Within r2SCAN meta-GGA, an O atom (bonded to 1 In, 1 Ga and 1 Zn; 2.67 Å from the defect) at an O vacancy (charge 0; the missing O was bonded to 1 In and 2 Ga; nearest metals Ga at 1.6 Å, In at 1.9 Å, Ga at 2.4 Å, Zn at 2.8 Å and In at 3.6 Å) in amorphous In-Ga-Zn oxide (In:Ga:Zn = 1:2:1) (remark: such values missed their lab check; a learned potential made the glass) is found to have a quadrupole coupling C_Q of ¹⁷O of 2.86 MHz and a field-gradient asymmetry η of 0.79.
Within HSE06 on r²SCAN geometries, an O atom (bonded to 1 In and 3 Zn; 2.94 Å from the defect) at an O vacancy (charge 0; the missing O was bonded to 1 In, 1 Ga and 2 Zn; nearest metals Ga at 1.5 Å, Zn at 1.7 Å, Zn at 2.1 Å, In at 2.4 Å and Zn at 3.4 Å) in amorphous In-Ga-Zn oxide (In:Ga:Zn = 4:2:3) (remark: such values missed their lab check; a learned potential made the glass) is found to have a quadrupole coupling C_Q of ¹⁷O of 2.16 MHz.
An O atom (bonded to 2 Ga and 1 Zn; 2.98 Å from the defect) at an O vacancy (charge +2; the missing O was bonded to 1 Ga and 2 Zn; nearest metals Ga at 2.3 Å, Zn at 2.4 Å, Zn at 2.9 Å, Ga at 2.9 Å and Ga at 3.1 Å) in amorphous Ga-Zn oxide (Ga:Zn = 1:1) was studied in r2SCAN meta-GGA (remark: such values missed their lab check; a learned potential made the glass), where its quadrupole coupling C_Q of ¹⁷O equals 4.89 MHz and its field-gradient asymmetry η equals 0.55.
An O atom (bonded to 2 Ga and 1 Zn; 3.07 Å from the defect) at an O vacancy holding one H (charge -1; as H on metal; the missing O was bonded to 3 Ga; nearest metals Ga at 1.6 Å, Ga at 1.7 Å, Ga at 2.2 Å, Zn at 3.3 Å and Ga at 3.5 Å) in amorphous oxide of Ga and Zn in the atomic ratio 2:1 was studied in HSE06 on r²SCAN geometries (remark: such values missed their lab check; a learned potential made the glass; metals trap two of the electrons), where its quadrupole coupling C_Q of ¹⁷O equals 4.73 MHz.
Within LAK on r²SCAN geometries, an O atom (bonded to 2 In and 1 Ga; 3.96 Å from the defect) at an O vacancy holding one H (charge -1; as H on metal; the missing O was bonded to 1 In, 2 Ga and 1 Zn; nearest metals Ga at 1.8 Å, In at 1.9 Å, Ga at 2.3 Å, Zn at 2.3 Å and Ga at 3.5 Å) in amorphous In-Ga-Zn-O (In:Ga:Zn = 3:2:1) (remark: such values missed their lab check; a learned potential made the glass; metals trap two of the electrons, and in HSE06 such forms are almost never as stable as charge +1) is found to have a quadrupole coupling C_Q of ¹⁷O of 1.74 MHz.
Within LAK on r²SCAN geometries, an O atom (of a hydroxyl; neighbours In at 2.04 Å (which has 6 O), In at 2.10 Å (6 O); H at 1.025 Å; 1.02 Å from the defect) at interstitial H (charge -1; as a hydroxyl; nearest metals Zn at 2.5 Å, In at 2.5 Å, In at 2.7 Å, In at 2.8 Å and In at 3.0 Å) in amorphous In-Ga-Zn oxide (In:Ga:Zn = 4:1:1) (remark: such values missed their lab check; a learned potential made the glass; metals trap two of the electrons, and in HSE06 such forms are almost never as stable as charge +1; includes a lasting rearrangement of the glass) is found to have a quadrupole coupling C_Q of ¹⁷O of 3.16 MHz and a field-gradient asymmetry η of 0.83.
An O atom (bonded to 1 In and 3 Zn; 2.98 Å from the defect) at interstitial H (charge +1; as a hydroxyl; nearest metals Zn at 2.4 Å, Zn at 2.4 Å, Zn at 2.5 Å, Zn at 2.6 Å and Zn at 2.7 Å) in amorphous oxide of In and Zn in the atomic ratio 1:5 was studied in r2SCAN meta-GGA (remark: such values missed their lab check; a learned potential made the glass; includes a lasting rearrangement of the glass), where its quadrupole coupling C_Q of ¹⁷O equals 2.47 MHz and its field-gradient asymmetry η equals 0.86.
Within r2SCAN meta-GGA, an O atom (bonded to 3 Zn; to 4 Zn without the defect; 3.80 Å from the defect) at an O vacancy (charge 0; the missing O was bonded to 4 Zn; nearest metals Zn at 1.5 Å, Zn at 1.8 Å, Zn at 1.9 Å, Zn at 2.5 Å and Zn at 3.3 Å) in amorphous oxide of Ga and Zn in the atomic ratio 1:5 (remark: such values missed their lab check; a learned potential made the glass) is found to have a quadrupole coupling C_Q of ¹⁷O of -1.84 MHz and a field-gradient asymmetry η of 0.84.